Ag-Al compound Ag$_8$Al (I4/mmm, tetragonal), (001)-oriented surface, film 4.1 angstroms in thickness / PET-MAD-S 1.6 (machine-learned potential) / E$_{surf}$: 1.03 J/m^2